Calculations on the gas-phase reaction Sn(GeH3)Cl3 → SnCl3 + GeH3 with a collision-limit estimate on r²SCAN-D4//PBE0-D3(BJ) (remark: not checked against measurements) yield a log10 of an upper bound on the high-pressure rate constant in s⁻¹ (200 °C) of -7.9, a log10 of an upper bound on the high-pressure rate constant in s⁻¹ (300 °C) of -3.3 and a log10 of an upper bound on the high-pressure rate constant in s⁻¹ (400 °C) of -0.1. With a collision-limit estimate on PBE0-D3(BJ), we obtain for the gas-phase reaction GaMe2(CF3) → GaMe(CF3) + Me (remark: not checked against measurements) a log10 of an upper bound on the high-pressure rate constant in s⁻¹ (200 °C) of -16.9, a log10 of an upper bound on the high-pressure rate constant in s⁻¹ (300 °C) of -10.9 and a log10 of an upper bound on the high-pressure rate constant in s⁻¹ (400 °C) of -6.6. With a collision-limit estimate on r²SCAN-D4//PBE0-D3(BJ), we obtain for the gas-phase reaction ScCl3(NMe3) → ScCl3 + NMe3 (remark: not checked against measurements) a log10 of an upper bound on the high-pressure rate constant in s⁻¹ (200 °C) of -0.4, a log10 of an upper bound on the high-pressure rate constant in s⁻¹ (300 °C) of 2.9 and a log10 of an upper bound on the high-pressure rate constant in s⁻¹ (400 °C) of 5.2. With a collision-limit estimate on PBE0-D3(BJ), we obtain for the gas-phase reaction RuF4 → RuF3 + F (remark: not checked against measurements) a log10 of an upper bound on the high-pressure rate constant in s⁻¹ (200 °C) of -20.3, a log10 of an upper bound on the high-pressure rate constant in s⁻¹ (300 °C) of -13.7 and a log10 of an upper bound on the high-pressure rate constant in s⁻¹ (400 °C) of -9.1. Calculations on the gas-phase reaction AlEt3(NCMe) → AlEt3 + MeCN (NCMe: acetonitrile) with a collision-limit estimate on CCSD(T)//PBE0-D3(BJ) (remark: not checked against measurements) yield a log10 of an upper bound on the high-pressure rate constant in s⁻¹ (200 °C) of 9.3, a log10 of an upper bound on the high-pressure rate constant in s⁻¹ (300 °C) of 10.7 and a log10 of an upper bound on the high-pressure rate constant in s⁻¹ (400 °C) of 11.7. Calculations on the gas-phase reaction TiMe(NMe2)3 → Ti(NMe2)3 + Me with a collision-limit estimate on ωB97M(2)//PBE0-D3(BJ) (remark: not checked against measurements) yield a log10 of an upper bound on the high-pressure rate constant in s⁻¹ (200 °C) of -12.8, a log10 of an upper bound on the high-pressure rate constant in s⁻¹ (300 °C) of -7.4 and a log10 of an upper bound on the high-pressure rate constant in s⁻¹ (400 °C) of -3.7. Calculations on the gas-phase reaction SiH3(tBu) → SiH3 + tBu with a collision-limit estimate on ωB97M-V//PBE0-D3(BJ) (remark: not checked against measurements) yield a log10 of an upper bound on the high-pressure rate constant in s⁻¹ (200 °C) of -17.1, a log10 of an upper bound on the high-pressure rate constant in s⁻¹ (300 °C) of -10.8 and a log10 of an upper bound on the high-pressure rate constant in s⁻¹ (400 °C) of -6.3. Calculations on the gas-phase reaction AlEt3(CO) → AlEt3 + CO with a collision-limit estimate on ωB97M-V//PBE0-D3(BJ) (remark: not checked against measurements; at the collision or kT/h limit) yield a log10 of an upper bound on the high-pressure rate constant in s⁻¹ (200 °C) of 13.0. Calculations on the gas-phase reaction YCp3(OH2) → YCp3 + H2O with a collision-limit estimate on ωB97M-V//PBE0-D3(BJ) (remark: not checked against measurements) yield a log10 of an upper bound on the high-pressure rate constant in s⁻¹ (200 °C) of 10.4, a log10 of an upper bound on the high-pressure rate constant in s⁻¹ (300 °C) of 11.3 and a log10 of an upper bound on the high-pressure rate constant in s⁻¹ (400 °C) of 12.0. With a collision-limit estimate on CCSD(T)//PBE0-D3(BJ), we obtain for the gas-phase reaction GaMe2Br → GaMeBr + Me (remark: not checked against measurements) a log10 of an upper bound on the high-pressure rate constant in s⁻¹ (200 °C) of -16.4, a log10 of an upper bound on the high-pressure rate constant in s⁻¹ (300 °C) of -10.3 and a log10 of an upper bound on the high-pressure rate constant in s⁻¹ (400 °C) of -6.0. With a collision-limit estimate on PBE0-D3(BJ), we obtain for the gas-phase reaction ZrCp2(NMe2)2 → ZrCp2(NMe2) + NMe2 (remark: not checked against measurements) a log10 of an upper bound on the high-pressure rate constant in s⁻¹ (200 °C) of -9.5, a log10 of an upper bound on the high-pressure rate constant in s⁻¹ (300 °C) of -4.4 and a log10 of an upper bound on the high-pressure rate constant in s⁻¹ (400 °C) of -0.8. With a collision-limit estimate on CCSD(T)//PBE0-D3(BJ), we obtain for the gas-phase reaction SiCl3(NH2) → SiCl3 + NH2 (remark: not checked against measurements) a log10 of an upper bound on the high-pressure rate constant in s⁻¹ (200 °C) of -32.3, a log10 of an upper bound on the high-pressure rate constant in s⁻¹ (300 °C) of -23.6 and a log10 of an upper bound on the high-pressure rate constant in s⁻¹ (400 °C) of -17.4. With a collision-limit estimate on PBE0-D3(BJ), we obtain for the gas-phase reaction B(OH) → B + OH (remark: not checked against measurements) a log10 of an upper bound on the high-pressure rate constant in s⁻¹ (200 °C) of -55.3, a log10 of an upper bound on the high-pressure rate constant in s⁻¹ (300 °C) of -42.8 and a log10 of an upper bound on the high-pressure rate constant in s⁻¹ (400 °C) of -34.0. With a collision-limit estimate on CCSD(T)//PBE0-D3(BJ), we obtain for the gas-phase reaction CoCp(CO)2 → Co(CO)2 + Cp (remark: not checked against measurements; a large T1 diagnostic) a log10 of an upper bound on the high-pressure rate constant in s⁻¹ (200 °C) of -23.9, a log10 of an upper bound on the high-pressure rate constant in s⁻¹ (300 °C) of -16.3 and a log10 of an upper bound on the high-pressure rate constant in s⁻¹ (400 °C) of -11.0. Calculations on the gas-phase reaction GeCl3(NHMe) → GeCl3 + NHMe with a collision-limit estimate on ωB97M-V//PBE0-D3(BJ) (remark: not checked against measurements) yield a log10 of an upper bound on the high-pressure rate constant in s⁻¹ (200 °C) of -16.4, a log10 of an upper bound on the high-pressure rate constant in s⁻¹ (300 °C) of -10.2 and a log10 of an upper bound on the high-pressure rate constant in s⁻¹ (400 °C) of -5.9. With a collision-limit estimate on PBE0-D3(BJ), we obtain for the gas-phase reaction AlHI2 → AlI2 + H (remark: not checked against measurements) a log10 of an upper bound on the high-pressure rate constant in s⁻¹ (200 °C) of -18.0, a log10 of an upper bound on the high-pressure rate constant in s⁻¹ (300 °C) of -11.9 and a log10 of an upper bound on the high-pressure rate constant in s⁻¹ (400 °C) of -7.7.